{"compound": "WMoSSe3", "space_group": "P2/m", "system": "sheet, 1 layer", "method": "r²SCAN+D3(BJ)", "remark": "doubtful", "CBM depth below vacuum [eV]": 3.79}
{"compound": "FrNa₂Cu₃P₂", "space_group": "R3̄m", "system": "neutral vacant P site (Va_P), 32-atom cell, from the pure elements", "method": "DFT-r2SCAN", "ΔEf [eV]": 3.24}
{"compound": "La₆Co₂N", "space_group": "C2/m", "system": "(110) facet, 11.2 Å film", "method": "DFT-r2SCAN", "surface energy σ [J/m²]": 0.64}
{"compound": "TaIr", "space_group": "Pmma", "system": "Ir-site W (W_Ir) (site 1 of 2), 1 in 12", "method": "BLYP", "remark": "doubtful: it includes the strain energy of another functional's geometry", "substitution energy [eV]": 1.69}
{"compound": "Sr₂Ag₂In", "space_group": "P4/mbm", "system": "(101) facet, 9.4 Å film", "method": "DFT-HSE06", "remark": "doubtful: it includes the strain energy of another functional's geometry", "surface energy σ [J/m²]": 0.58}
{"compound": "MgMoN₂", "space_group": "P6₃/mmc", "system": "Mg-site Sc (Sc_Mg), 12.5% Sc", "method": "DFT-HSE06", "remark": "doubtful: a hybrid seldom loses a moment, so this one has probably kept a false state from its start", "computed widest band gap in the vicinity of the Fermi level [eV]": 0.973, "computed electronic gap between occupied and empty levels [eV]": 0.000, "total spin moment ms of the cell [μB]": 0.110, "maximum atom-resolved spin moment [μB]": 0.011}
{"compound": "CoPtNi₃", "space_group": "I4mm", "system": "(110) facet, 7.3 Å film", "method": "HISS", "N(E) within ~0.2 eV of EF [states/eV per atom]": 0.212, "spin polarisation in the vicinity of the Fermi level [%]": 36.52, "maximum atom-resolved spin moment [μB]": 2.284}
{"compound": "Cu₂Pd₈Pt", "space_group": "C2/m", "method": "EAM (force field)", "atomic volume [Å^3/atom]": 14.3}
{"compound": "VMoPt12Pd2", "space_group": "I4/mmm", "method": "DFT-PBEsol", "bulk modulus B [GPa]": 278}
{"compound": "YMnFeSi2", "space_group": "I-4m2", "system": "(100) surface, 3.8 Å film", "method": "DFT-r2SCAN", "total magnetic moment per atom [Bohr magnetons per atom]": 1.09}
{"compound": "Cr₂TiHf₂N₅", "space_group": "R3̄m", "system": "neutral Cr-on-Ti antisite defect (Cr_Ti), 40-atom cell", "method": "DFT-PBEsol", "N(E) within ~0.4 eV of EF [states/eV per atom]": 0.412, "spin polarisation in the vicinity of the Fermi level [%]": 9.18, "maximum atom-resolved spin moment [μB]": 2.166}
{"compound": "Nb₅B₂P", "space_group": "Fmmm", "method": "DFT-HSE06", "N(E) within ~0.4 eV of EF [states/eV per atom]": 0.204}
{"compound": "VPt₃Te₈", "space_group": "P3̄m1", "method": "rVV10", "lattice parameter a [Å]": 4.080, "unit-cell parameter c [Å]": 22.37}
{"compound": "PdNi₅", "space_group": "P6̄2m", "system": "(101̄0) facet, 15.1 Å film", "method": "HSE12s", "N(E) within ~0.2 eV of EF [states/eV per atom]": 0.233, "spin polarisation in the vicinity of the Fermi level [%]": -8.65, "maximum atom-resolved spin moment [μB]": 1.042}
{"compound": "Rb₂PBr₅", "system": "(100)-oriented slab, about 12 Å thick (on the ordered crystal's own axes), with I for the outermost Br", "method": "HLE17", "CBM depth below vacuum [eV]": 4.73}
{"compound": "CaMgF4", "space_group": "C2/c", "system": "neutral Mg vacancy, 24-atom cell", "method": "DFT-r2SCAN", "remark": "doubtful: the moment doesn't fit the electron count, so bands are partly filled on this k-mesh", "total spin moment ms of the cell [μB]": 1.025, "maximum atom-resolved spin moment [μB]": 0.560}
{"compound": "orthorhombic WP₂", "method": "DFT-r2SCAN", "N(E) within ~0.4 eV of EF [states/eV per atom]": 0.168}
{"compound": "HfSnO₄", "space_group": "P4̄2₁m", "system": "neutral H in an interstitial position (Hᵢ), 24-atom cell, from the pure elements", "method": "MACE-MPA-0 (machine-learned potential)", "ΔEf [eV]": 0.00}
{"compound": "ScRhCoSi₂", "space_group": "I4̄m2", "system": "(100) facet, 3.8 Å film", "method": "DFT-PBEsol", "vacuum work function [eV]": 4.61}
{"compound": "Ca2In2Bi3", "space_group": "C2/m", "system": "(001) surface, 10.5 Å film", "method": "DFT-HSE06", "computed band gap Eg [eV]": 0.00}
{"compound": "CrFeCo₂", "space_group": "I4̄m2", "method": "DFT-PBEsol", "remark": "doubtful", "total magnetic moment per atom [Bohr magnetons per atom]": 0.54}
{"compound": "Ba2RuAlO6", "space_group": "Fm-3m", "method": "r²SCAN+SOC", "remark": "not the ground state", "computed band gap Eg [eV]": 0.57}
{"compound": "ordered GaP₀.₈Sb₀.₂", "space_group": "Cm", "system": "(010) facet, 3.9 Å film", "method": "HSE12", "computed band gap Eg [eV]": 2.68}
{"compound": "Ba₂SrIn₂As₄", "space_group": "C2/m", "system": "(010) facet, 8.7 Å film", "method": "DFT-HSE06", "CBM depth below vacuum [eV]": 3.00}